Simulation summary

Q: What does r²SCAN+rVV10 give for a shorted capacitor of wurtzite Al0.67Sc0.33N (0001) between Mo(110) electrodes (8 cation planes thick, ordered alloy with zigzag chains of the rarer cation, bcc Mo strained to fit the film, single domain, with In in place of all the outermost cations at its top interface, at the top electrode) (remark: this method missed its lab check; an interface reacted; includes any change in the interface's bonding)?
A: The change in the electron barrier on polarization switching (pointing away from the electrode minus toward it) is 0.37 eV and the effective screening length is 0.016 Å.